| Formula | Space group | Case | Theory | Remark | Result |
|---|---|---|---|---|---|
| 4H-carborundum | #186 | Ge_Si–V_C pair, 4H polytype, charge +1, spin 1/2, on the hexagonal site of Si and the quasi-cubic site of C, about Cs symmetry, nucleus: Si with 4 C at 1.87 to 1.88 Å, 3.07 Å from the atom with the most spin | DD-PBE0 on HSE06 geometries | the isotropic part lacks core polarization | isotropic hyperfine interaction with the ²⁹Si nucleus -12.9 MHz; ²⁹Si anisotropic HFCC A_aniso (A∥ = A_iso + 2A_aniso) -1.37 MHz |
| bare alpha-Al₂O₃ (0001) | - | C atom (bonded to 3 H and C; one of 4 alike) of intact adsorbed SiH2(NEt2)2, adsorbed at an areal density of 0.73/nm² | r²SCAN on r²SCAN+rVV10 geometries | partly dissociated, with a bond stretched by over 18% | ground-state Bader charge of C -0.02 e; Bader atomic charge q(C) in the core-hole final state, hole charge counted -1.09 e; adsorbate Bader electron gain in the core-hole state (overstates charge transfer) 0.09; initial-state C 1s CLS range over like atoms (max − min) 0.27 eV |
| Mo thermal ALD on Mo(321) with MoOCl₄ as the precursor and Al(CH₃)₃ as the co-reactant | - | doses: 10 Pa for 2 s then 100 Pa for 10 s, with 5 s purges | a mean-field microkinetic model on RPBE//rev-vdW-DF2 (worse than guessing on published processes) | this model missed its lab check; every site acts as a step edge in the model; saturation is unsure, as dense layers rebuild the surface; etching; that may be false, as this functional puts deposition too far uphill; etching may be this functional's error | net Mo deposition per ALD cycle at 400 °C -64 atoms/nm² |
| gas-phase dissociative ionization e⁻ + MoO(Me-amd) → Mo(Me-amd) + O⁺ + 2 e⁻ | - | Me-amd: N,N'-dimethylacetamidinato | PBE0-D3(BJ)//ωB97X-D3(BJ) | not checked against measurements | 0 K thermochemical threshold energy 20.80 eV |
| gaseous IrF(CO)⁺ | - | doublet, cation of: carbonylfluoroiridium | ωB97X-D3(BJ) | - | charge on the Ir atom from Hirshfeld population analysis (HPA) 0.78 e; charge on the F atom from Hirshfeld population analysis (HPA) -0.07 e; CO ligand charge (Hirshfeld) 0.29 e; net Hirshfeld spin population at the Ir site 0.89; net Hirshfeld spin population at the F site 0.12; Hirshfeld spin density on the CO ligand -0.01 |
| cubic RuAl (ruthenium monoaluminide) | #221 | Sᵢ, energetically preferred site, S with 2 Al and 4 Ru neighbors, H₂S as the S source, H₂ released | r²SCAN+rVV10 on rescaled r²SCAN geometries | not checked against measurements | solution energy without ZPE correction 2.88 eV; dissolution energy with r2SCAN zero-point correction 2.83 eV |
| reaction Ir(MeCp)(cod)* → Ir(MeCp)* + cod* on Ir(111) | - | cod: 1,5-cyclooctadiene | harmonic transition-state theory on RPBE//rev-vdW-DF2 | DFT didn't follow the whole path; the reactant is unbound in this method, so this means little | log10 of the forward rate coefficient in s⁻¹ at 200 °C -9.0; log10 of the forward rate coefficient in s⁻¹ at 300 °C -5.0; log10 of the forward rate coefficient in s⁻¹ at 400 °C -2.2 |
| amorphous HfSiO4 | - | reaction Hf-O + H2 → Hf-H + H-O of one molecule with one Hf-O bond, at one 1.94 Å bond picked for a low transition state and for a low product, with the attacked Hf bonded to 7 O, and the leaving O to 2 Hf at an angle of 122° to the bond | r²SCAN+rVV10 | a learned potential made the glass; other bonds change too; the attacked bond doesn't fully break | ZPE of the transition state minus that of the free gas and the empty glass 0.13 eV; ZPE correction to the reaction energy (from the gas-phase molecule and pristine glass) 0.25 eV |
| zinc-blende GaSb | F-43m | interstitial Zn | r²SCAN+rVV10 with HSE06 band edges | a lower state may be missing; a charge may not be stable; a further charge may be stable | highest thermodynamically stable charge state 2 e; lowest value of q among the stable charge states 0.00 e |
| AlN(10-10), with one NH2 on each top Al and one H on each top N | - | band of the antisymmetric C-H stretch of CH3 bonded to N (the higher in wavenumber of 2 such; 3 modes per cell) at the reacting site after the step N-H* + Hf(NMe2)4 → N-Hf(NMe2)3* + HNMe2, 0.9 nm² cell | r²SCAN+rVV10 | noisy force constants; the product may have lower forms | intensity-weighted band center in the harmonic approximation 3030 cm-1; anharmonic wavenumber estimated from a Morse potential 2899 cm-1; harmonic vibrational frequency upon H-to-D isotopic substitution 2241 cm-1 |
| cyclo[C(CH₂CH₃)(SiI₂)CHCHCHCH]* → EtCp* + SiI₂* on Si-terminated CoSi₂(111) | - | - | rev-vdW-DF2 | this method missed its lab check | barrier height from the adsorbed reactant to the transition state 0.68 eV |
| gaseous Sn(iPr)(NMe2)3 | - | name: tris(dimethylamido)(isopropyl)tin | binary-encounter-Bethe (BEB) theory on Hartree-Fock orbitals with an ωB97M-V threshold | not checked against measurements | total cross section for ionization by electron impact at 8 eV 0.231 Å²; total cross section for ionization by electron impact at 10 eV 1.17 Å²; total cross section for ionization by electron impact at 12 eV 2.40 Å²; total cross section for ionization by electron impact at 15 eV 5.18 Å²; total cross section for ionization by electron impact at 20 eV 12.6 Å²; total cross section for ionization by electron impact at 30 eV 23.9 Å² |
| bare cubic TaN(100), distorted | - | MoF6 adsorbed, 1.54 nm² cell, gas at 10 Pa | transition-state theory on r²SCAN+rVV10 | not checked against measurements; a structure isn't fully relaxed; the ideal slab's distortion is peculiar to this cell | common logarithm of the fraction of sites occupied by the intact molecule at equilibrium at 250 °C, disregarding reactions 0.0 |
| RhSi | Pnma | (011) top surface, current in that plane and perpendicular to [100], single crystal with fully diffuse surfaces | r²SCAN + a Boltzmann size-effect model | not checked against measurements; its bulk resistivity comes from a calculation that missed its lab check | ρ(295 K) of a square wire, w = h = 5 nm 110 μΩ-cm; ρ(295 K) of a square wire, w = h = 10 nm 84.6 μΩ-cm; ρ(295 K) of a square wire, w = h = 20 nm 71.8 μΩ-cm |
| B on Se's site in free-standing monolayer 2H-WSe2 | - | - | HSE06 | such values missed their lab check | trap level Et − Ev (+1/0) -0.11 eV; trap depth Ec − Et (+1/0) 2.19 eV; defect level ε(+1/0) with respect to the vacuum level -5.58 eV; trap level Et − Ev (0/-1) 0.73 eV; trap depth Ec − Et (0/-1) 1.35 eV; defect level ε(0/-1) with respect to the vacuum level -4.75 eV |
| HF-mediated Si–O bond hydrolysis in Si(OSiH₃)F₂–OSiH₃ (SiO₂ cluster model) in water | - | 1 M etchant, 3 more waters treated explicitly, associative channel | LC-ωPBE-D3(BJ)/SMD//B3LYP-D4 | this method missed its lab check | maximum Gibbs energy rise from the reactants or any minimum to a later transition state at 25 °C 61.4 kJ/mol; log10(k_Eyring/s⁻¹) per bond at 25 °C with 1 mol/L etchant 2.0 |
| reaction Al(C2H5)3* → Al(C2H5)2* + C2H5* on Al/Ni-terminated NiAl(110) precovered with 5.3 C2H5 per nm² | - | supercell area of 0.94 nm² | harmonic transition-state theory on rev-vdW-DF2 | this method missed its lab check on clean surfaces' barriers; the layer rearranges into a lower form than its reference; an adsorbed state may be short-lived; counts from the reactant's rearranged layer; the top may be too high, as its layer is in a higher form than the reactant's; may be too fast, as any rise to the separated fragments isn't counted | log10 of the forward rate coefficient in s⁻¹ at 200 °C -10.0; log10 of the forward rate coefficient in s⁻¹ at 300 °C -6.7; log10 of the forward rate coefficient in s⁻¹ at 400 °C -4.3 |
| amorphous SiO₂ surface bearing 4.1 OH groups per nm² | - | reaction O-SiHMe(OEt)* + H2O → O-SiHMe(OH)* + EtOH (co-reactant's ligand exchange; following O-H* + SiHMe(OEt)2 → O-SiHMe(OEt)* + EtOH; the grafted Si is bonded to one O of the surface), 1.45 nm² supercell | transition-state theory on HSE06-D3(BJ)//r²SCAN+rVV10 | r2SCAN+rVV10 missed its lab check on barriers; one patch of a glass that a learned potential made | log10 k (s⁻¹) for barrier crossing from the adsorbed state, 300 °C 3.2; log10 k (s⁻¹) for barrier crossing from the adsorbed state, 400 °C 4.3 |
| the gas-phase reaction SiF3CH3 → SiF3CH2 + H | - | - | a collision-limit estimate on ωB97M(2)//PBE0-D3(BJ) with Lindemann falloff | not checked against measurements | upper bound on the rate constant as log10(k/s⁻¹), 300 °C, 100 Pa N₂ -22.0 |
| interstitial H in amorphous In-Ga-Zn oxide (In:Ga:Zn = 4:1:1) | - | 174-atom sample no. 6 | HSE06 | a learned potential made the glass; the activation energy is too high, to judge by measurements | effective long-range hopping barrier with the deepest site as energy zero, charge +1 1.74 eV |
| amorphous In-Ga oxide (In:Ga = 1:5) | - | H atom (neighbours Ga at 1.84 Å (which has 5 O); nearest O at 2.57 and 2.64 Å; H at 0.884 Å) at an O vacancy holding two H (charge +1; as H2; the missing O was bonded to 3 Ga; nearest metals Ga at 2.2 Å, Ga at 2.2 Å, Ga at 2.5 Å, In at 3.5 Å and Ga at 3.7 Å) | r2SCAN | not checked against measurements; a learned potential made the glass; it may ionize in a larger cell; this form is never the stable one in HSE06 | isotropic hyperfine coupling a_iso(¹H) 171 MHz; principal ¹H hyperfine coupling constant of least magnitude 157 MHz; intermediate-magnitude principal value of the ¹H hyperfine tensor 158 MHz; A_max(¹H) (hyperfine principal value of largest magnitude) 200 MHz |
| CH3F adsorbed on W(110) | - | - | rev-vdW-DF2 | - | minimum bond length from adsorbed-species fluorine to surface tungsten 2.42 Å; maximum C–H bond distance in the adsorbate 1.10 Å; internal C-F bond length of the adsorbate 1.43 Å |
| low-density a-InGaZnO₄ model with ρ = 4.75 g·cm⁻³ | - | Ga atom (bonded to 4 O at 1.79 to 1.94 Å), quenched structure 5, no defects | r²SCAN with semicore states | such values missed their lab check; a learned potential made the glass; the sign means little, as η is near 1 | ⁷¹Ga quadrupolar coupling constant C_Q 24.7 MHz |
| boundary of a (303̄1) twin in WC (structure type WC) | - | - | PBEsol | not checked against measurements | ideal work of separation 4.92 J/m2 |
| rhombohedral-stacked MoS₂ bilayer in the AbA BcB configuration | - | site order bottom to top, uppercase = anion, symmetric double-gate doping, Tel = 300 K, fixed ions | r²SCAN+rVV10 | not checked against measurements | carrier density in layer 1 from the bottom normalized to the total of 0.3×10¹³ electrons/cm² 0.77; carrier density in layer 2 from the bottom normalized to the total of 0.3×10¹³ electrons/cm² 0.23; carrier density in layer 1 from the bottom normalized to the total of 1×10¹³ electrons/cm² 0.65; carrier density in layer 2 from the bottom normalized to the total of 1×10¹³ electrons/cm² 0.35; carrier density in layer 1 from the bottom normalized to the total of 3×10¹³ electrons/cm² 0.57; carrier density in layer 2 from the bottom normalized to the total of 3×10¹³ electrons/cm² 0.43 |
| hexagonal CaNi₂Si | #194 | - | LAK | not checked against measurements | ρ₀λ product along a (constant mean free path approximation) 7.55 ×10⁻¹⁶ Ω m²; resistivity–mean free path product for transport along c, constant-λ approximation 34.7 ×10⁻¹⁶ Ω m²; orientation-averaged ρ₀λ figure of merit in the constant-mean-free-path approximation 10.2 ×10⁻¹⁶ Ω m² |
| isolated Ru adatom on Ru(0001) with 0.25 ML of In substituted into the surface layer | - | - | PBEsol | not checked against measurements; the added element's arrangement is assumed | adatom migration barrier for hopping in the most favourable direction 1.445 eV |
| OH-terminated m-HfO₂(1̄11) (terminal OH: 2.3 nm⁻², bridging OH: 2.3 nm⁻²) | - | surface Hf atom (bonded to 6 O, and to Cl of the adsorbate; 1.8 Å below the adsorbate-free surface's top heavy atom; one of 3 alike) beside the adsorbed product of the step O-H* + MoCl5 → O-MoCl4* + HCl, adsorbed at an areal density of 0.76/nm² | r²SCAN ΔSCF on r²SCAN+rVV10 geometries | its lab check passed, but had no case like this; its calibration, in a metal, may not carry over; the product may have lower forms; less sure for a transition metal in a compound | Hf 4f7/2 core-level binding energy (CLBE, from the surface's pre-adsorption vacuum level, aligned to one measured peak) 21.59 eV |
| first intermediate in the aqueous oxidation of the Si-Si bond of SiH2F-SiH3 (a cluster model of silicon) by HO2⁻ | - | 3 further explicit waters, etchant at 1 mol/L, multistep oxidation; at this point: adduct | ωB97M-V/SMD//B3LYP-D4 | - | Si-Si WBO (bond to leaving group) 0.96; IAO partial charge of the central Si 0.91 e; q_IAO(leaving Si) 0.33 e; Wiberg bond order of the new Si–O bond 0.31 |
| ZB indium monophosphide | - | Si_P, spin magnetic moments of 1 and 0 μB in charge states 0 and -1, respectively | HSE06 + one-dimensional multiphonon theory | from an extrapolated curve; near or past the s-wave limit, so it only shows fast capture; such values missed their lab check badly, and real capture can be far faster | σp(T = 300 K) for direct multiphonon capture of a hole at a defect of charge -1 6.5e-13 cm²; σp(T = 150 K) for direct multiphonon capture of a hole at a defect of charge -1 1.1e-12 cm²; σp(T = 450 K) for direct multiphonon capture of a hole at a defect of charge -1 4.5e-13 cm²; hole trapping coefficient at room temperature via direct multiphonon emission, trap charge state -1 prior to capture 9.2e-06 cm³/s; thermal activation energy of σp near 300 K, hole capture by the defect in charge state -1 -0.02 eV |
| oxygen vacancy in amorphous In–Ga–O (In:Ga = 2:1) | - | sample #1, 180 atoms | r2SCAN | a learned potential made the glass; not checked against measurements | average site energy over all O sites, referenced to the lowest-energy configuration found, q = +2, local relaxation only 1.50 eV; site-to-site standard deviation of the energy across all O sites, charge state +2, local relaxation only 0.68 eV |
| β-Si3N4(0001) with 6.0 NH2 and 6.0 NH per nm² | - | surface N atom (bonded to 2 Si, and to Hf of the adsorbate; 1.5 Å below the adsorbate-free surface's top heavy atom) beside the adsorbed product of the step Hf-N-H* + AlMe3 → Hf-N-AlMe2* + CH4 (earlier: HfCl4 binds at N-H and loses Cl as HCl, then NH3 replaces the grafted group's Cl with NH2, releasing HCl (three times)), coverage 0.67 per nm² | r²SCAN+rVV10 | the product may have lower forms | bond distance R(N–Si) 1.68 Å; interatomic distance of the N-Hf bond (substrate to adsorbate) 2.19 Å |